DFT results

Within PBE+D3(BJ), hexagonal Al$_4$B$_4$N$_4$AsP$_3$ in No. 187 is found to have a density of 2.723 g/cm³, a mean distance to the nearest neighbour of 1.830 Å, a lattice constant a of 6.363 Å, a lattice constant c of 6.523 Å, a mean distance from As to its 3 nearest neighbours of 1.896 Å and a mean distance from P to its 3 nearest neighbours of 1.818 Å. monoclinic Pb$_2$SnGeCl$_8$ in No. 10 was studied in GGA-PBE, where its density equals 4.440 g/cm³, its mean distance to the nearest neighbour equals 2.935 Å, its lattice constant a equals 8.459 Å, its lattice constant b equals 4.921 Å, its lattice constant c equals 8.492 Å and its β of the conventional cell equals 109.8 °. Within r²SCAN, tetragonal BiClF$_2$ in No. 123 is found to have a density of 4.245 g/cm³, a mean distance to the nearest neighbour of 2.371 Å, a mean distance from F to its 2 nearest neighbours of 2.257 Å and a mean distance from Cl to its 2 nearest neighbours of 2.711 Å. monoclinic In$_2$AlGaP$_2$As$_2$ in No. 5 was studied in GGA-PBEsol, where its density equals 4.658 g/cm³, its mean distance to the nearest neighbour equals 2.444 Å, its mean distance from Ga to its 4 nearest neighbours equals 2.428 Å and its mean distance from Al to its 4 nearest neighbours equals 2.432 Å.